First-principles data

BaIrAl4 [#51] by r²SCAN → electronic DOS in a window of about ±0.4 eV centered on the Fermi energy 0.326 states/eV per atom
C11b Ti2Pd, Hf_{Ti}, 1-in-18 replacement by SOGGA → electronic DOS in a window of about ±0.4 eV centered on the Fermi energy 0.778 states/eV per atom
Mo4WAl [#12] by r²SCAN → electronic DOS in a window of about ±0.4 eV centered on the Fermi energy 0.543 states/eV per atom, VRH shear modulus G 116.6 GPa, polycrystalline Young's modulus (Hill) 301.5 GPa, ΔH_mix relative to Mo5Al (C2/m) and W5Al (C2/m) -22.44 meV per atom, Voigt-Reuss-Hill Poisson ratio ν_VRH 0.293, polycrystalline longitudinal sound velocity 6.124 km/s
Al2Mo3W2 [#166] by HSE06 → electronic DOS in a window of about ±0.4 eV centered on the Fermi energy 0.549 states/eV per atom, ΔH_mix relative to Al2W5 (R-3m) and Al2Mo5 (R-3m) -39.10 meV per atom
Nb2Zn3Ga [R-3m], Hf substituting for Nb, 1 in 8 by HSEsol → electronic DOS in a window of about ±0.4 eV centered on the Fermi energy 0.345 states/eV per atom
PdNi2Ge2Si [#99] by r²SCAN → electronic DOS in a window of about ±0.4 eV centered on the Fermi energy 0.425 states/eV per atom, VRH shear modulus G 49.15 GPa, polycrystalline Young's modulus (Hill) 132.4 GPa, C11 189.9 GPa, C12 99.19 GPa, C13 120.8 GPa
Au3O2 [R-3m] by mTASK → electronic DOS in a window of about ±0.4 eV centered on the Fermi energy 0.384 states/eV per atom
VNi3Se4 [#215], Ta_{V}, 1-in-4 replacement by HSE06 → electronic DOS in a window of about ±0.4 eV centered on the Fermi energy 0.622 states/eV per atom
ZrPdSn [#194], neutral V_{Pd}, 36 atoms/cell by BEEF-vdW → electronic DOS in a window of about ±0.4 eV centered on the Fermi energy 0.645 states/eV per atom
Ru5Pt3 [#35], neutral V_{Pt} (site 2 of 2), 32 atoms/cell by r2SCAN+SOC → electronic DOS in a window of about ±0.4 eV centered on the Fermi energy 1.120 states/eV per atom
NbMo11Al4 [Amm2] by AM05 → electronic DOS in a window of about ±0.4 eV centered on the Fermi energy 0.427 states/eV per atom
Sc2IrCu [#225], neutral Sc_{Ir}, 32 atoms/cell by HISS → electronic DOS in a window of about ±0.4 eV centered on the Fermi energy 0.417 states/eV per atom